Computed values

compound & space group & case & functional & remark & result \\
\hline
LuNbSe4 & P2/c, No. 13 & - & DFT-PBEsol & - & volume per atom 23.5 Å³/atom \\
MoWSe3Te & P3m1, No. 156 & - & r²SCAN+rVV10 & - & ΔH_f -0.55 eV/atom \\
HfIrCuSn & I-4m2, No. 119 & - & DFT-r2SCAN & - & mass density 13.77 g/cm3; ⟨d_NN⟩ 2.789 angstrom; lattice constant a 4.476 angstrom; c-axis lattice parameter 6.656 angstrom; mean Cu-site bond distance (CN = 12) 2.914 angstrom \\
KClF2 & R-3m, No. 166 & - & HISS & doubtful: the cell's symmetry or starting geometry may have kept it from a lower structure & volume per atom 23.1 Å³/atom \\
Mg3ZnTe4 & I-42m & - & DFT-PBEsol & - & ΔH_f -0.71 eV/atom \\
HfIr2Ga & Fmmm & - & DFT-HSE06 & - & calculated band gap E_g 0.00 eV \\
Ba5SSe4 & Immm, No. 71 & +2.4% uniaxial strain along [010], other dimensions held & DFT-r2SCAN & - & ⟨d_NN⟩ 3.287 angstrom; distance from sulfur to the closest atom in its first coordination shell 3.242 angstrom; longest center-to-vertex distance in the S coordination polyhedron 3.383 angstrom \\
In2SnS & I-42d & -1.5% biaxial strain in the (001) plane & DFT-r2SCAN & - & lattice constant a 6.141 angstrom; c-axis lattice parameter 13.00 angstrom; mass density 5.155 g/cm3; ⟨d_NN⟩ 2.684 angstrom; distance from sulfur to the closest atom in its first coordination shell 2.655 angstrom; longest center-to-vertex distance in the S coordination polyhedron 2.655 angstrom \\